First-principles data

formula	symmetry	system	theory	remark	result
CrTaN₂	Imm2	on the lattice of TaNbN2	DFT (r2SCAN)	-	D(E) averaged from about 0.2 eV below to about 0.2 eV above E_F 0.414 states/eV per atom; mean Fermi velocity ⟨v_F⟩ 2.412 10⁵ m/s; near-E_F spin polarization 62.52 %; maximum local spin moment 1.885 μ_B
B2 YZn	Pm-3m	-	DFT (PBEsol)	-	D(E) averaged from about 0.2 eV below to about 0.2 eV above E_F 1.135 states/eV per atom; mean Fermi velocity ⟨v_F⟩ 2.933 10⁵ m/s
AgMo	Cmmm	+2.25% shear strain between [010] and [100]	DFT (PBEsol)	-	D(E) averaged from about 0.2 eV below to about 0.2 eV above E_F 0.672 states/eV per atom; mean Fermi velocity ⟨v_F⟩ 5.643 10⁵ m/s; strain energy 3.504 meV per atom; stress in shear 3.131 GPa
In₂PSb	P3m1	-	DFT (r2SCAN)	doubtful	D(E) averaged from about 0.2 eV below to about 0.2 eV above E_F 0.026 states/eV per atom
NbTa₅	P2/m	+1.5% biaxial strain in the (001) plane	DFT (r2SCAN)	-	D(E) averaged from about 0.2 eV below to about 0.2 eV above E_F 1.266 states/eV per atom; strain energy 6.702 meV per atom; average in-plane stress (σ_xx + σ_yy)/2 (tensile > 0) 3.818 GPa
PdBi₂	I4/mmm	-	DFT (PBEsol)	doubtful	D(E) averaged from about 0.2 eV below to about 0.2 eV above E_F 0.417 states/eV per atom; mean Fermi velocity ⟨v_F⟩ 8.921 10⁵ m/s
PbGe	I4̄m2	-	DFT (r2SCAN)	-	D(E) averaged from about 0.2 eV below to about 0.2 eV above E_F 0.475 states/eV per atom
SnEuNSb	P3m1	-	DFT (PBE)	doubtful	D(E) averaged from about 0.2 eV below to about 0.2 eV above E_F 0.532 states/eV per atom; near-E_F spin polarization 25.92 %
CdSnSTe	R3m	-	rev-vdW-DF2	doubtful	D(E) averaged from about 0.2 eV below to about 0.2 eV above E_F 0.098 states/eV per atom
AlBNSb	Pmm2	-	DFT (PBE)	-	D(E) averaged from about 0.2 eV below to about 0.2 eV above E_F 0.292 states/eV per atom; mean Fermi velocity ⟨v_F⟩ 6.533 10⁵ m/s
Ru₂TiTa	P4/mmm	-3% biaxial strain in the (100) plane	DFT (PBEsol)	-	D(E) averaged from about 0.2 eV below to about 0.2 eV above E_F 0.774 states/eV per atom; strain energy 25.46 meV per atom; average in-plane stress (σ_xx + σ_yy)/2 (tensile > 0) -8.162 GPa
BaTaInSi2	Cmmm	-	DFT (PBE)	-	D(E) averaged from about 0.2 eV below to about 0.2 eV above E_F 0.710 states/eV per atom